Computed values

AuLa3Si3 in Imm2 | r2SCAN | theoretical energy band gap: 0.00 eV
AgInTe3Zn in C2221 | HSEsol | theoretical energy band gap: 1.24 eV